Calculated properties

compound, symmetry, case, functional, antimony isomer shift referenced to InSb [mm/s], Mössbauer quadrupole coupling of antimony [mm/s], principal EFG component V_zz at the Sb site [×10²¹ V/m²], EFG asymmetry parameter η at the Sb site
monoclinic Pb3SbBr3, #11, 121Sb Mössbauer resonance, r²SCAN+rVV10, 0.28, 1.73, -3.96, 0.41
CaSb2F12, C2, 121Sb Mössbauer spectrum, r²SCAN+rVV10, 9.82, -2.34, 5.35, 0.25
orthorhombic MgSrBaSbAs, #36, 121Sb Mössbauer resonance, r²SCAN+rVV10, 1.34, 3.61, -8.24, 0.06
rhombohedral Bi3Ba8SbBr4, #166, 121Sb Mössbauer resonance, r²SCAN+rVV10, 1.15, -2.60, 5.93, 0.00
monoclinic RuSr2SbO6, #14, 121Sb Mössbauer resonance, r2SCAN, 7.38, 1.84, -4.20, 0.25
orthorhombic Cu3SbSe3, #62, 121Sb Mössbauer resonance, r2SCAN, -4.61, 8.84, -20.2, 0.23
orthorhombic AlK2RbSb2, #72, 121Sb Mössbauer resonance, r²SCAN+rVV10, 0.89, 7.07, -16.1, 0.38
monoclinic SbTeSe, #12, 121Sb Mössbauer resonance, r²SCAN+rVV10, -4.72, 6.83, -15.6, 0.16
triclinic C32H16CuF12N8Sb2, #2, 121Sb Mössbauer resonance, r²SCAN+rVV10, 9.89, 0.43, -0.99, 0.88
AlSbI6, C2/m, 121Sb Mössbauer spectrum, r²SCAN+rVV10, -6.76, -9.19, 21.0, 0.68
tetragonal Sn3Rh4Ba2Sb, #115, 121Sb Mössbauer resonance, r2SCAN, 1.04, 6.79, -15.5, 0.00
monoclinic BiSrSb, #11, 121Sb Mössbauer resonance, r²SCAN+rVV10, -1.15, 19.23, -43.9, 0.01